cubic MgZrPdZn [F-43m, No. 216]
functional: r2SCAN meta-GGA
enthalpy of formation: -0.51 eV per atom

rhombohedral Ta3Mo4 [R-3m, No. 166], (10-11) surface, 11.4 Å thick film
functional: HISS
E_vac − EF: 3.82 eV